an isolated pair of neutral Cd and I atoms (lowest electronic state found, spin-unrestricted) was studied in scalar-relativistic r2SCAN, where its ⟨S²⟩ at 0.35 Å equals 0.76, its ⟨S²⟩ at 0.4 Å equals 0.76, its ⟨S²⟩ at 0.45 Å equals 0.75, its ⟨S²⟩ at 0.5 Å equals 0.75, its ⟨S²⟩ at 0.6 Å equals 3.76 and its ⟨S²⟩ at 0.7 Å equals 3.76.

Within RPBE on rescaled r2SCAN geometries, an unsupported 0.63-nm-thick nanosheet with (100) faces, made of Mo (molybdenum) (Im-3m) (4 monolayers) (remark: this method missed its lab check on elements' work functions) is found to have a work function of 3.65 eV.

Within r2SCAN with semicore states, an O atom (bonded to 1 In and 2 Ga at 1.85 to 2.19 Å) (the higher in coupling of 2 such) in InGaZnO$_{4}$ (amorphous, quench rate = 3 K/ps) (pristine, quenched model 5) (remark: such values missed their lab check; a learned potential made the glass) is found to have a ¹⁷O quadrupolar coupling constant C_Q of 5.70 MHz.

Ta replacing Hf in monoclinic hafnium(IV) oxide (charge 0, spin 1/2, about C1 symmetry, nucleus: Ta with 7 O at 2.01 to 2.22 Å, part of the defect and with the most spin) was studied in r2SCAN on HSE06 geometries (remark: transition-metal guests' couplings missed their lab check; the orbital term is left out, and may be large; the isotropic part lacks core polarization; in a test radical the isotropic part was over 25% off the all-electron value), where its dipolar hyperfine coupling constant of ¹⁸¹Ta (T in A∥ = a$_{iso}$ + 2T) equals 64.3 MHz.

the reaction TiI* → Ti* + I* on Si-terminated TiSi(210) (axes b < c < a) was studied in rev-vdW-DF2 (remark: this method missed its lab check; the top lies below the separated reactants or products), where its reaction barrier measured from the adsorbed reactant equals 0.96 eV.

The etch step (*Si)2SiF2 + HF(g) → (*Si)SiF3 + *SiH (HF breaking the Si-Si back bond; once the site has reacted with 1 F2) on Si0.5Ge0.5(100)-(2×1), with one F on each dimer atom (at the Si that starts bonded to F at 1.59, F at 1.59, Si at 2.33 and Si at 2.34 Å, whose 2.34 Å bond breaks, 1.22 nm² cell) was studied in HSE06-D3(BJ)//r2SCAN+rVV10 (remark: r2SCAN+rVV10 missed its lab check on barriers; one random arrangement of the alloy), where its activation energy from the adsorbed state equals 1.62 eV, its relative TS energy (separated reactants = 0) equals 1.22 eV and its E$_{a}$ (reverse) equals 2.27 eV.

The reaction Hhfac → hfac* + H* (by O-H scission; Hhfac = hexafluoroacetylacetone (enol)) on Cu (111), bare (supercell area of 0.88 nm²) was studied in rev-vdW-DF2//r2SCAN+rVV10 (remark: not checked against measurements), where its ΔE$_{rxn}$ (separated reactants → adsorbed products) equals -0.52 eV.

a neutral Rb atom interacting with a neutral Hg atom in vacuum (b = 0 trajectory on the lowest electronic state found, as a function of relative translational energy) was studied in scalar-relativistic LDA (remark: not checked against measurements), where its distance of closest approach at 1 eV equals 2.544 Å, its distance of closest approach at 3 eV equals 2.233 Å, its distance of closest approach at 10 eV equals 1.850 Å, its distance of closest approach at 30 eV equals 1.532 Å, its distance of closest approach at 100 eV equals 1.219 Å and its distance of closest approach at 300 eV equals 0.966 Å.

Within RPBE at r2SCAN's lattice, a H–Cl defect pair (H$_{\mathrm{i}}$–Cl$_{\mathrm{O}}$) in α-aluminum(III) oxide (R-3c) (charge 0, C1 symmetry, local vibrational mode: the 3rd highest of 3, a bend or wag of H across its bonds to Al and Al) is found to have a harmonic mode frequency ω (80-site supercell, Brillouin zone sampled at one point) of 1284 cm⁻¹.

the gas-phase dissociative ionization e⁻ + ReO2(NMe2) → ReO2 + NMe2⁺ + 2 e⁻ was studied in B2GP-PLYP-D3(BJ)//ωB97X-D3(BJ) (remark: not checked against measurements; a ground state's spin is unsure; the ion is taken intact, though it has a lower isomer), where its thermochemical reaction threshold ΔE(0 K) equals 13.54 eV.

Within CCSD(T)//ωB97X-D3(BJ), the gas-phase dissociative electron attachment e⁻ + Si(NH2)(NMe2) → Si(NMe2) + NH2⁻ (remark: not checked against measurements) is found to have a thermochemical reaction threshold ΔE(0 K) of 3.46 eV.

Within r2SCAN with HSE06 band edges, interstitial Mg in zinc-blende AlAs (F-43m) (remark: a lower state may be missing; the guest may have taken a host atom's site) is found to have a zero-phonon energy for hole capture at a centre of charge 0 of 1.44 eV, a Franck-Condon shift d$_{FC}$ for capture of a hole by a center of charge 0 of 0.40 eV and an emission bandwidth at room temperature for hole capture by a center of charge 0 of 0.35 eV.

Within LDA + Kubo-Greenwood on PBEsol geometries, randomly located cobalt vacancy defects (V_Co) in CoSi$_{2}$ (cobalt disilicide) (Fm-3m) (concentration 36% on the cobalt sublattice, 12.1 per 100 sites overall, frozen ions, orientationally averaged) (remark: not checked against measurements) is found to have a residual (zero-temperature) resistivity of 98.0 μΩ-cm and a residual electrical resistivity normalized by defect concentration of 8.1 μΩ cm per % of sites.

a lone W adatom on the Co-alloyed Ru(0001) surface, with Co in 25% of top-layer sites was studied in transition-state theory on r2SCAN+rVV10 with PBEsol's prefactor (remark: not checked against measurements; the added element's arrangement is assumed), where its Γ$_{hop}$ per path in the easiest direction at 25 °C equals 0.051 s⁻¹, its Γ$_{hop}$ per path in the easiest direction at 100 °C equals 28 s⁻¹, its Γ$_{hop}$ per path in the easiest direction at 250 °C equals 38000 s⁻¹ and its Γ$_{hop}$ per path in the easiest direction at 400 °C equals 2.1e+06 s⁻¹.

a polar Pca2_1 Hf$_{0.5}$Zr$_{0.5}$O$_{2}$(001) slab between the B faces of two ZrB$_{2}$(0001) electrodes shorted together (t$_{FE}$ = 8 cation layers, ordered alloy, ZrB$_{2}$ (AlB$_{2}$ type) strained to match the FE, single domain, abrupt electrode/FE interfaces, P = 0 for cubic fluorite) was studied in RPBE on r2SCAN+rVV10 geometries (remark: not checked against measurements), where its out-of-plane electric field E$_{z}$ inside the film (negative if antiparallel to P) equals 2.1 MV/cm.

CH$_{3}$C(CH$_{3}$)C(CH$_{3}$)CH$_{3}$ adsorbed on the Al-terminated RuAl(100) surface was studied in RPBE//rev-vdW-DF2 (remark: the same calculation in rev-vdW-DF2 missed its lab check), where its adsorption energy E$_{ads}$ (negative = bound) equals 0.57 eV and its E$_{f}$ (vs. CH$_{4}$(g), H$_{2}$(g)) equals 5.81 eV.